Relaxed structures from a DFT study of the reaction CoH(PF3)4* → CoH(PF3)3* + PF3* on Co/Si-terminated CoSi(100) precovered with 3.8 I per nm²

They can include metastable forms and reference structures, such as a clean host or a free molecule. Learned potentials proposed many of the starting structures, and made any amorphous part.

A slab (Co64I6Si64), relaxed in rev-vdW-DF2 with the first 64 atoms held:
134
Lattice="12.4992 0 0 0 12.4992 0 0 0 27.5" pbc="T T F"
Co 0 2.219 6
Co 6.25 2.219 6
Co 3.125 5.344 6
Co 9.374 5.344 6
Co 0 8.469 6
Co 6.25 8.469 6
Co 3.125 11.594 6
Co 9.374 11.594 6
Si 0.983 0 6.055
Si 7.232 0 6.055
Si 4.107 3.125 6.055
Si 10.357 3.125 6.055
Si 0.983 6.25 6.055
Si 7.232 6.25 6.055
Si 4.107 9.374 6.055
Si 10.357 9.374 6.055
Si 4.687 0.58 6.874
Si 10.937 0.58 6.874
Co 2.468 1.562 6.929
Co 8.718 1.562 6.929
Si 1.562 3.704 6.874
Si 7.812 3.704 6.874
Co 5.593 4.687 6.929
Co 11.842 4.687 6.929
Si 4.687 6.829 6.874
Si 10.937 6.829 6.874
Co 2.468 7.812 6.929
Co 8.718 7.812 6.929
Si 1.562 9.954 6.874
Si 7.812 9.954 6.874
Co 5.593 10.937 6.929
Co 11.842 10.937 6.929
Co 4.687 2.468 8.21
Co 10.937 2.468 8.21
Co 1.562 5.593 8.21
Co 7.812 5.593 8.21
Co 4.687 8.718 8.21
Co 10.937 8.718 8.21
Co 1.562 11.842 8.21
Co 7.812 11.842 8.21
Si 0.58 1.562 8.264
Si 6.829 1.562 8.264
Si 3.704 4.687 8.264
Si 9.954 4.687 8.264
Si 0.58 7.812 8.264
Si 6.829 7.812 8.264
Si 3.704 10.937 8.264
Si 9.954 10.937 8.264
Co 5.344 0 9.138
Co 11.594 0 9.138
Si 3.125 0.983 9.084
Si 9.374 0.983 9.084
Co 2.219 3.125 9.138
Co 8.469 3.125 9.138
Si 0 4.107 9.084
Si 6.25 4.107 9.084
Co 5.344 6.25 9.138
Co 11.594 6.25 9.138
Si 3.125 7.232 9.084
Si 9.374 7.232 9.084
Co 2.219 9.374 9.138
Co 8.469 9.374 9.138
Si 0 10.357 9.084
Si 6.25 10.357 9.084
Co 0.017 2.219 10.414
Co 6.269 2.223 10.422
Co 3.139 5.342 10.419
Co 9.387 5.342 10.413
Co 0.013 8.463 10.424
Co 6.259 8.47 10.422
Co 3.137 11.597 10.421
Co 9.393 11.594 10.428
Si 4.117 3.125 10.48
Si 10.361 3.115 10.487
Si 0.984 6.247 10.482
Si 7.235 6.242 10.486
Si 4.113 9.371 10.49
Si 10.357 9.365 10.486
Si 0.989 12.494 10.495
Si 7.241 12.493 10.482
Si 4.701 0.558 11.326
Si 10.948 0.555 11.309
Co 2.483 1.542 11.322
Co 8.746 1.533 11.334
Si 1.572 3.677 11.321
Si 7.827 3.684 11.321
Co 5.612 4.672 11.339
Co 11.849 4.66 11.321
Si 4.694 6.82 11.327
Si 10.945 6.795 11.327
Co 2.483 7.792 11.303
Co 8.721 7.788 11.321
Si 1.565 9.945 11.307
Si 7.824 9.924 11.334
Co 5.603 10.92 11.321
Co 11.865 10.899 11.307
Co 4.735 2.482 12.579
Co 10.994 2.473 12.601
Co 1.593 5.597 12.581
Co 7.848 5.612 12.601
Co 10.963 8.705 12.586
Co 4.731 8.763 12.622
Co 7.853 11.841 12.583
Co 1.627 11.871 12.629
Si 0.599 1.529 12.812
Si 6.838 1.512 12.792
Si 3.708 4.64 12.793
Si 9.942 4.637 12.789
Si 6.818 7.763 12.796
Si 3.727 10.912 12.818
Si 0.592 7.757 12.853
Si 9.968 10.879 12.851
Co 2.192 9.318 13.411
Co 11.586 12.422 13.404
Si 3.25 0.937 13.545
Si 9.486 0.898 13.538
Co 2.247 3.001 13.476
Co 8.463 3.019 13.459
Si 0.105 4.034 13.535
Si 6.357 4.037 13.539
Co 11.606 6.104 13.483
Co 5.299 6.171 13.485
Si 3.194 7.198 13.456
Si 9.463 7.152 13.54
Co 8.484 9.231 13.491
Si 0.085 10.294 13.461
Si 6.356 10.305 13.549
Co 5.378 12.379 13.482
I 4.563 0.23 15.884
I 8.776 2.14 15.875
I 1.398 3.339 15.87
I 5.596 5.16 15.869
I 10.729 6.414 15.874
I 7.614 9.559 15.883
